copper tin fluoride (CuSnF8) (No. 65)
functional: optB86b-vdW
remark: the magnetic order is undecided
magnetic moment per atom: 0.10 μB/atom

YHF2 (No. 194)
functional: rev-vdW-DF2
magnetic moment per atom: 0.00 μB/atom

lithium manganese copper arsenide (LiMn2CuAs2) (No. 129)
functional: r2SCAN meta-GGA
magnetic moment per atom: 0.00 μB/atom

rubidium sodium molybdenum oxide (RbNaMoO4) (No. 143)
functional: r2SCAN meta-GGA
magnetic moment per atom: 0.00 μB/atom

Li-Y-Ga compound Li4Y3Ga4 (No. 71)
functional: DFT (PBE)
magnetic moment per atom: 0.00 μB/atom

thallium thorium chloride (Tl2ThCl6) (No. 139)
functional: r2SCAN+rVV10
magnetic moment per atom: 0.00 μB/atom

rubidium hexafluoroscandate (Rb3ScF6) (No. 225)
functional: DFT (PBE)
magnetic moment per atom: 0.00 μB/atom

tungsten(III) fluoride (WF3) (No. 221)
functional: PBE0
magnetic moment per atom: 0.00 μB/atom

lithium calcium aluminum silicide (LiCa2AlSi2) (No. 26)
functional: r2SCAN meta-GGA
magnetic moment per atom: 0.00 μB/atom

rhodium thorium iodide (RhThI) (No. 129)
functional: r2SCAN+rVV10
magnetic moment per atom: 0.00 μB/atom

ZnAl2Se4 (I-4)
functional: HSE06 hybrid DFT
magnetic moment per atom: 0.00 μB/atom

rhodium tin germanide (Rh3Sn2Ge2) (No. 199)
functional: r2SCAN meta-GGA
magnetic moment per atom: 0.00 μB/atom

BaAlBO4 (No. 8)
functional: r2SCAN meta-GGA
magnetic moment per atom: 0.00 μB/atom

BaSr(CO3)2 (No. 11)
functional: r2SCAN meta-GGA
magnetic moment per atom: 0.00 μB/atom

LuHfNbO6 (P21)
functional: r2SCAN meta-GGA
magnetic moment per atom: 0.00 μB/atom

cesium thallium gallium telluride (Cs2TlGaTe4) (No. 121)
functional: r2SCAN meta-GGA
magnetic moment per atom: 0.00 μB/atom

monoclinic Ga2S3 (Cc)
functional: r2SCAN meta-GGA
magnetic moment per atom: 0.00 μB/atom

YAl(BO3)2 (No. 148)
functional: r2SCAN meta-GGA
magnetic moment per atom: 0.00 μB/atom

Al2GeO4(OH)2 (No. 15)
functional: r2SCAN meta-GGA
magnetic moment per atom: 0.00 μB/atom

sodium manganese fluoride (NaMnF4) (No. 14)
functional: HSE06 hybrid DFT
magnetic moment per atom: 0.67 μB/atom

Hf3Ni2Ir3B2 (Pbam)
functional: r2SCAN meta-GGA
magnetic moment per atom: 0.11 μB/atom

hafnium zirconium boride (Hf2ZrB6) (No. 191)
functional: r2SCAN meta-GGA
magnetic moment per atom: 0.00 μB/atom

LuIrC (P213)
functional: DFT (PBE)
magnetic moment per atom: 0.00 μB/atom

IrTeBr (No. 156)
functional: r2SCAN meta-GGA
magnetic moment per atom: 0.00 μB/atom

Y-Ni-Cu compound Y2Ni5Cu5 (No. 47)
functional: r2SCAN meta-GGA
magnetic moment per atom: 0.00 μB/atom

As (R3m)
functional: r2SCAN+rVV10
magnetic moment per atom: 0.00 μB/atom

nickel scandium molybdenum oxide (Ni2ScMoO6) (No. 1)
functional: r2SCAN+U
magnetic moment per atom: 0.10 μB/atom

CrTiCl2F4 (C2/c)
functional: r2SCAN+U
magnetic moment per atom: 0.00 μB/atom

Hf2BCl2 (No. 164)
functional: HSE06+D3
magnetic moment per atom: 0.00 μB/atom

sodium nickel iron fluoride (NaNiFeF6) (No. 146)
functional: DFT (PBE)
magnetic moment per atom: 0.33 μB/atom

Sc-Ag compound ScAg2 (No. 139)
functional: r2SCAN meta-GGA
magnetic moment per atom: 0.00 μB/atom

LiBa2B5O10 (No. 11)
functional: r2SCAN meta-GGA
magnetic moment per atom: 0.00 μB/atom